According to r2SCAN+SOC, Pb substituting for Bi in Sc5SnBi4 (I4/m) (1 in 12) has a density of states within about 0.4 eV of the Fermi level of 0.377 states/eV per atom.